Computed values

Calculations on an O vacancy in a TiN(001)/amorphous HfO<sub>2</sub>/TiN(001) stack (6.2 Å from the electrode's outer plane at interface 1, in the amorphous HfO2, at a site bonded to 3 Hf, 8.6×10¹³ per cm²) with LAK (remark: one site in one model) yield a defect charge state q at the Fermi level of the electrode of 2 e and a change in the electrode's Bader electron count caused by the defect of 0.90.